Calculated properties

Formula & Symmetry & Case & Theory & Remark & Result & expt. \\
\hline
Fe₂Ru₄InGa & P4/mmm & - & SevenNet-l3i5 (machine-learned potential) & - & arithmetic mean of the Voigt and Reuss shear moduli 52.20 GPa; Young's modulus (Voigt–Reuss–Hill average) 143.7 GPa; elastic tensor component C11 277.8 GPa; elastic tensor component C12 135.0 GPa; elastic tensor component C13 169.2 GPa; elastic tensor component C33 246.0 GPa & - \\
Cs₂RbCrF₆ & Fm3̄m & - & LDA+U & - & arithmetic mean of the Voigt and Reuss shear moduli 19.12 GPa; Young's modulus (Voigt–Reuss–Hill average) 50.72 GPa; elastic tensor component C11 103.7 GPa; elastic tensor component C12 21.07 GPa; elastic tensor component C44 10.75 GPa; largest atomic spin magnetic moment 2.529 Bohr magnetons & - \\
Hg₂ZnSe₂Te & I4̄m2 & - & Stillinger-Weber (force field) & - & arithmetic mean of the Voigt and Reuss shear moduli 16.77 GPa; Young's modulus (Voigt–Reuss–Hill average) 45.31 GPa; elastic tensor component C11 71.57 GPa; elastic tensor component C12 35.36 GPa; elastic tensor component C13 42.64 GPa; elastic tensor component C33 71.14 GPa & - \\
KMg₄As₃ & R3̄m & - & MACE-MPA-0 (machine-learned potential) & - & arithmetic mean of the Voigt and Reuss shear moduli 17.04 GPa; Young's modulus (Voigt–Reuss–Hill average) 43.56 GPa; elastic tensor component C11 74.27 GPa; elastic tensor component C12 37.41 GPa; elastic tensor component C13 15.00 GPa; elastic tensor component C33 38.23 GPa & - \\
Sr2RhH5 & I4mm & - & MACE-MPA-0 (machine-learned potential) & - & arithmetic mean of the Voigt and Reuss shear moduli 27.10 GPa; Young's modulus (Voigt–Reuss–Hill average) 67.68 GPa; elastic tensor component C11 77.53 GPa; elastic tensor component C12 29.71 GPa; elastic tensor component C13 25.96 GPa; elastic tensor component C33 85.86 GPa & - \\
KLuTe4 & P4/nbm & - & PET-OMat-S (machine-learned potential) & - & arithmetic mean of the Voigt and Reuss shear moduli 15.11 GPa; Young's modulus (Voigt–Reuss–Hill average) 38.07 GPa; elastic tensor component C11 58.79 GPa; elastic tensor component C12 36.48 GPa; elastic tensor component C13 9.41 GPa; elastic tensor component C33 32.56 GPa & - \\
Pd₇PbP₂ & I4/mmm & - & PET-OMat-S (machine-learned potential) & - & arithmetic mean of the Voigt and Reuss shear moduli 37.66 GPa; Young's modulus (Voigt–Reuss–Hill average) 103.4 GPa; ν (Hill average) 0.372; longitudinal wave speed c_L in a polycrystal 4.229 km s⁻¹; transverse sound velocity v_t of the polycrystalline aggregate 1.908 km s⁻¹; Debye temperature from elastic constants 252.8 K & - \\
BaLuTe₂H & P4/mmm & in the unit cell of BaLuTe₂F & PET-MAD-S 1.6 (machine-learned potential) & - & arithmetic mean of the Voigt and Reuss shear moduli 27.97 GPa; Young's modulus (Voigt–Reuss–Hill average) 67.75 GPa; elastic tensor component C11 100.4 GPa; elastic tensor component C12 23.95 GPa; elastic tensor component C13 7.72 GPa; elastic tensor component C33 77.95 GPa & - \\
TiTaNiAl₅ & P2 & - & EAM (force field) & doubtful: it relaxed to a cell whose proportions differ from the given one's by over 8% & arithmetic mean of the Voigt and Reuss shear moduli 27.32 GPa; Young's modulus (Voigt–Reuss–Hill average) 74.77 GPa; ν (Hill average) 0.368; longitudinal wave speed c_L in a polycrystal 4.912 km s⁻¹; transverse sound velocity v_t of the polycrystalline aggregate 2.242 km s⁻¹; Debye temperature from elastic constants 297.7 K & - \\
Hg₄P₆N₁₂O & I4̄3m & - & PET-OMat-S (machine-learned potential) & - & arithmetic mean of the Voigt and Reuss shear moduli 62.22 GPa; Young's modulus (Voigt–Reuss–Hill average) 163.8 GPa; elastic tensor component C11 218.4 GPa; elastic tensor component C12 113.7 GPa; elastic tensor component C44 69.85 GPa; ν (Hill average) 0.316 & - \\
In3Al2As5 & R-3m & - & PET-MAD-S 1.6 (machine-learned potential) & - & arithmetic mean of the Voigt and Reuss shear moduli 34.03 GPa; Young's modulus (Voigt–Reuss–Hill average) 88.10 GPa; elastic tensor component C11 118.1 GPa; elastic tensor component C12 43.82 GPa; elastic tensor component C13 51.24 GPa; elastic tensor component C33 113.8 GPa & - \\
CdAl₂O₄ & P4̄2m & - & PBEsol & - & arithmetic mean of the Voigt and Reuss shear moduli 37.51 GPa; Young's modulus (Voigt–Reuss–Hill average) 101.0 GPa; elastic tensor component C11 135.5 GPa; elastic tensor component C12 110.1 GPa; elastic tensor component C13 79.84 GPa & - \\
LaAuPb & P63mc & - & SevenNet-l3i5 (machine-learned potential) & - & arithmetic mean of the Voigt and Reuss shear moduli 17.29 GPa; Young's modulus (Voigt–Reuss–Hill average) 47.41 GPa; elastic tensor component C11 95.57 GPa; elastic tensor component C12 72.67 GPa; elastic tensor component C13 46.07 GPa; elastic tensor component C33 62.92 GPa & - \\
Ba₂Zn₂AsSbF₂ & P4mm & - & PBEsol & - & arithmetic mean of the Voigt and Reuss shear moduli 24.48 GPa; Young's modulus (Voigt–Reuss–Hill average) 63.38 GPa; elastic tensor component C11 102.5 GPa; elastic tensor component C12 28.11 GPa; elastic tensor component C13 36.94 GPa; elastic tensor component C33 62.54 GPa & - \\
Te & P4₁ & - & rev-vdW-DF2 & - & arithmetic mean of the Voigt and Reuss shear moduli 16.46 GPa; Young's modulus (Voigt–Reuss–Hill average) 37.85 GPa; ν (Hill average) 0.149 & Te (A8, P3121): Young's modulus = 41.2 GPa; Te (hexagonal, P3121): Poisson's ratio = 0.33; Te (trigonal, P3121): shear modulus = 16 GPa \\
ScAg₂O₄ & I4₁/a & - & SevenNet-l3i5 (machine-learned potential) & - & arithmetic mean of the Voigt and Reuss shear moduli 29.56 GPa; Young's modulus (Voigt–Reuss–Hill average) 82.66 GPa; elastic tensor component C11 219.8 GPa; elastic tensor component C12 111.7 GPa; elastic tensor component C13 91.20 GPa; elastic tensor component C33 195.0 GPa & - \\